We ran GGA-PBEsol on a (100)-oriented surface of ordered Ta0.5Nb0.5C (P4/nmm) (7.9 Å thin film) and found that its work function is 4.00 eV.
We ran HSEsol on the (11-20) surface of VPdS2 (P-6m2) (7.7 Å film) and found that its work function is 4.81 eV.
When a (110) film of YMnAu4 (about 8 Å thick) is calculated with GGA-PBEsol, the work function is 4.19 eV.
When a (100)-oriented surface of ScNbSi (P4/nmm) (3.8 Å thin film) is calculated with GGA-PBEsol, the work function is 3.40 eV.
When a (10-10)-oriented surface of CoPt5 (P-62m) (8.2 Å thin film) is calculated with r²SCAN, the work function is 5.19 eV.
We ran HSE on a (100)-oriented surface of Sc5SiS5 (C2/m) (5.5 Å thin film) (remark: doubtful) and found that its work function is 3.87 eV.
When the (110) surface of Fe6Co (I4/mmm) (5.9 Å film) is calculated with GGA-PBEsol, the work function is 4.97 eV.
We ran GGA-PBEsol on a (001) thin film of calcium ruthenium trioxide (CaRuO3) (around 8 Å in thickness) (remark: doubtful) and found that its work function is 4.26 eV.
We ran GGA-PBEsol on a (101) thin film of V8Sn (approx. thickness: 12 Å, orientation: {310} (parent cubic basis), substitution: Pb for outermost Sn) and found that its work function is 3.75 eV.
When a (010)-oriented surface of lithium tantalate (LiTaO3) (Cmcm) (11.3 Å thin film) is calculated with DFT-LDA, the work function is 5.65 eV.
When a (101)-oriented surface of Ti4NiZn (P4/mmm) (11.4 Å thin film) is calculated with r²SCAN, the work function is 3.15 eV.
We ran DFT-LDA on a sheet of Ti2Te2P (R-3m) (3 layers) and found that its work function is 5.20 eV.
We ran HSE03 on a 2D sheet of HfVS2Te2 (remark: doubtful: this k-mesh is coarse for a metal) and found that its work function is 5.72 eV.
We ran r2SCAN+D3(BJ) on the (001) surface of LaPd4Sn6 (I-42m) (10.0 Å film) and found that its work function is 4.50 eV.
We ran rev-vdW-DF2 on a (110) thin film of Mg2AuAg (around 9 angstroms thick, outermost silver swapped out for copper) and found that its work function is 4.15 eV.
We ran r²SCAN on the (110) surface of Pt4Ni (I4/m) (4.3 Å film) and found that its work function is 5.38 eV.
When a (11-20)-oriented surface of BaAgZn2 (R3m) (9.0 Å thin film) is calculated with GGA-PBEsol, the work function is 3.17 eV.
When a (10-10) thin film of TiTaAl (around 8 Å in thickness) is calculated with HSE, the work function is 3.97 eV.
When a (10-10)-oriented surface of zeta′-Au5Sn (5.9 Å thin film) is calculated with r²SCAN, the work function is 4.79 eV.
We ran optPBE-vdW on the (110) surface of CaScSe2 (P4/mmm) (8.4 Å film) and found that its work function is 2.83 eV.
When the (001) surface of Au3In2Bi2 (C2/m) (17.2 Å film) is calculated with GGA-PBEsol, the work function is 3.94 eV.
We ran DFT-LDA on a 2D sheet of Ti2Sn3SSe9 (Cm) (layer number N = 1) (remark: doubtful) and found that its work function is 5.97 eV.
When a (001) thin film of Nb2Ru (around 10 angstroms thick, outermost niobium swapped out for aluminum) is calculated with HISS, the work function is 2.83 eV.
We ran SOGGA on a (010)-oriented surface of V9W (P21/m) (8.4 Å thin film) and found that its work function is 4.82 eV.
When a 2D sheet of ordered Hf0.75Ti0.25Se2 (R-3m) (2-layer) is calculated with DFT-LDA, the work function is 5.61 eV.
When a (010) thin film of ordered GaP0.5Sb0.5 (t_film ≈ 7 Å, surface ∥ parent {11-20}_hex) is calculated with MGGAC, the work function is 4.76 eV.
When a (001)-oriented surface of PtCu (I41/amd) (20.9 Å thin film) is calculated with r²SCAN, the work function is 5.40 eV.
When a 2D sheet of SnSiTe3 (P-31m) (2-layer) is calculated with r2SCAN+rVV10, the work function is 4.92 eV.
We ran BEEF-vdW on a 2D sheet of Hf2TaSSe5 (Cm) (2-layer) (remark: doubtful) and found that its work function is 5.19 eV.
When a (100)-oriented surface of WTi3Mo2C6 (C2/m) (9.2 Å thin film) is calculated with HSE, the work function is 3.95 eV.
When a (110)-oriented surface of Nb2MnPd (P4/mmm) (4.1 Å thin film) is calculated with GGA-PBEsol, the work function is 4.41 eV.
We ran rVV10 on a (001) thin film of Ta2Rh2In (roughly 8 angstroms thick, using the ordered phase's crystallographic axes, outermost tantalum atoms replaced by niobium) and found that its work function is 4.64 eV.